Task: estimate the PET-MAD-S 1.6 (machine-learned potential) result for AuCd-type MoPt (uniaxially strained by -1% along [100]).
Answer: strain energy Es 2.194 meV per atom and applied uniaxial stress (σ > 0 for tension) -4.675 GPa

Task: estimate the PBEsol result for rutile germania (uniaxially strained by +0.5% along [100]).
Answer: strain energy Es 0.103 meV per atom and applied uniaxial stress (σ > 0 for tension) 0.904 GPa

Task: estimate the PET-MAD-S 1.6 (machine-learned potential) result for Ga5Al3As8 (space group R3m) (+1% uniaxial strain along [11-20], other dimensions held).
Answer: strain energy Es 0.868 meV per atom and applied uniaxial stress (σ > 0 for tension) 1.224 GPa

Q: What does SevenNet-0+D3(BJ) (machine-learned potential) give for GaAlSTeSe (space group #1) (ε_biax = -0.5% in the (100) plane)?
A: The strain energy Es is 0.310 meV per atom and the ⟨σ∥⟩ (tension positive) is -0.404 GPa.

Q: What does rigid-ion Morse (force field) give for Ca2SnO4 (calcium orthostannate) (space group #55) (ε_biax = +3% in the (001) plane)?
A: The strain energy Es is 17.68 meV per atom and the ⟨σ∥⟩ (tension positive) is 6.869 GPa.

Q: What does PBEsol give for Ge3O4 (space group #55) (sheared by +3.38% between the [100] and [010] axes)?
A: The strain energy Es is 2.459 meV per atom and the tangential stress is 1.813 GPa.

Q: What does r2SCAN give for ordered Ge6.5Si0.5C (space group #8) (uniaxially strained by -2% along [001])?
A: The strain energy Es is 3.866 meV per atom and the applied uniaxial stress (σ > 0 for tension) is -3.257 GPa.

Task: estimate the PET-OMAD-S (machine-learned potential) result for V2CrFe (space group #225) (sheared by +1.5% between the [110] and [001] axes).
Answer: strain energy Es 0.616 meV per atom and tangential stress 1.133 GPa

Q: What does r2SCAN give for cubic Laves phase TiCr2 (+2.4% strain along [111], no Poisson relaxation) (remark: doubtful)?
A: The strain energy Es is 7.106 meV per atom.

Task: estimate the rigid-ion Morse (force field) result for modified spinel zinc silicate (ε_biax = -3.6% in the (100) plane).
Answer: strain energy Es 30.01 meV per atom and ⟨σ∥⟩ (tension positive) -14.82 GPa

Task: estimate the PET-OMat-S (machine-learned potential) result for Zr6In2N (space group #123) (uniaxially strained by +0.5% along [110]).
Answer: strain energy Es 0.209 meV per atom and applied uniaxial stress (σ > 0 for tension) 0.621 GPa

Task: estimate the PET-MAD-S 1.6+D3(BJ) (machine-learned potential) result for CsBrF6 (cesium hexafluorobromate) (space group #166) (uniaxially strained by +3% along [0001]).
Answer: strain energy Es 0.820 meV per atom and applied uniaxial stress (σ > 0 for tension) 0.480 GPa

Task: estimate the MACE-MPA-0 (machine-learned potential) result for InGaAl10N10As2 (space group #1) (uniaxially strained by +1% along [100]).
Answer: strain energy Es 0.646 meV per atom and applied uniaxial stress (σ > 0 for tension) 1.640 GPa

Q: What does r2SCAN give for BaGe4O9 (barium tetragermanate) (space group #150) (ε_biax = -0.8% in the (11-20) plane)?
A: The strain energy Es is 0.945 meV per atom and the ⟨σ∥⟩ (tension positive) is -1.438 GPa.

Q: What does vdW-DF2 give for 2H-MoTe2 (space group P63/mmc) (+2.25% shear strain between [1-100] and [0001])?
A: The strain energy Es is 0.305 meV per atom and the tangential stress is 0.127 GPa.

Q: What does rev-vdW-DF2 give for Ba2BiTaO6 (space group C2/m) (+2% uniaxial strain along [100], other dimensions held)?
A: The strain energy Es is 4.358 meV per atom and the applied uniaxial stress (σ > 0 for tension) is 4.047 GPa.

Task: estimate the PET-OMat-S+D3(BJ) (machine-learned potential) result for Hg3Zn3S4Se2 (space group P3m1) (+1.5% uniaxial strain along [11-20]).
Answer: strain energy Es 0.843 meV per atom and applied uniaxial stress (σ > 0 for tension) 0.756 GPa

Task: estimate the r2SCAN result for Ru3AlCo3 (space group R3m) (-2.4% uniaxial strain along [0001]) (remark: not the ground state; doubtful).
Answer: strain energy Es 8.947 meV per atom and applied uniaxial stress (σ > 0 for tension) -8.738 GPa

Task: estimate the r2SCAN result for ordered Zn4Al0.5Ga0.5 (space group #12) (-1.5% (001) biaxial strain, out-of-plane dimension fixed) (remark: doubtful).
Answer: strain energy Es 4.260 meV per atom

Q: What does r2SCAN give for CsPbInCl6 (space group #149) (ε_biax = +0.75% in the (0001) plane)?
A: The strain energy Es is 0.292 meV per atom and the ⟨σ∥⟩ (tension positive) is 0.189 GPa.

Task: estimate the r2SCAN result for TaWMo4CuIr (space group #25) (ε_biax = +1% in the (010) plane).
Answer: strain energy Es 5.041 meV per atom and ⟨σ∥⟩ (tension positive) 5.228 GPa

Q: What does r2SCAN+rVV10 give for PbBi2S4 (space group #166) (ε_biax = -2% in the (0001) plane)?
A: The strain energy Es is 6.720 meV per atom and the ⟨σ∥⟩ (tension positive) is -2.063 GPa.

Task: estimate the LAK result for 4H-germanium (space group #194) (uniaxially strained by +2% along [0001]).
Answer: strain energy Es 4.322 meV per atom and applied uniaxial stress (σ > 0 for tension) 2.740 GPa

Q: What does PET-OMat-S+D3(BJ) (machine-learned potential) give for Mg2Al2Se5 (space group P-3m1) (+1.5% shear strain between [1-100] and [0001])?
A: The strain energy Es is 0.173 meV per atom and the tangential stress is 0.152 GPa.

Task: estimate the PBEsol result for ordered InTe0.5Se0.5 (space group #69) (-2.25% (010) biaxial strain, out-of-plane dimension fixed).
Answer: strain energy Es 7.648 meV per atom and ⟨σ∥⟩ (tension positive) -1.829 GPa

Task: estimate the PBEsol result for Ba4PbSeI2 (space group #10) (ε_biax = -4.5% in the (001) plane).
Answer: strain energy Es 18.73 meV per atom and ⟨σ∥⟩ (tension positive) -1.654 GPa

Q: What does PET-MAD-S 1.6 (machine-learned potential) give for HfSn2TiS8 (space group #12) (ε_biax = +2.4% in the (001) plane)?
A: The strain energy Es is 8.486 meV per atom and the ⟨σ∥⟩ (tension positive) is 2.397 GPa.

Q: What does PET-OMat-S (machine-learned potential) give for famatinite-type In0.75Ga0.25As (space group #121) (+3% strain along [001], no Poisson relaxation)?
A: The strain energy Es is 5.918 meV per atom and the applied uniaxial stress (σ > 0 for tension) is 2.203 GPa.

Q: What does MACE-MPA-0 (machine-learned potential) give for Na2CoNiO4 (space group C2/m) (+1.8% shear strain between [100] and [010])?
A: The strain energy Es is 0.556 meV per atom and the tangential stress is 0.969 GPa.

Q: What does MACE-MPA-0 (machine-learned potential) give for HfNbCoGe2 (space group #12) (ε_biax = +2% in the (001) plane)?
A: The strain energy Es is 6.120 meV per atom and the ⟨σ∥⟩ (tension positive) is 2.481 GPa.

Task: estimate the r2SCAN result for Ca2AuO2Cl (space group #166) (+2% (0001) biaxial strain, out-of-plane dimension fixed).
Answer: strain energy Es 7.113 meV per atom and ⟨σ∥⟩ (tension positive) 2.892 GPa

Task: estimate the LDA result for Ca2TeF2 (space group #164) (ε_biax = -0.5% in the (11-20) plane).
Answer: strain energy Es 0.392 meV per atom and ⟨σ∥⟩ (tension positive) -0.631 GPa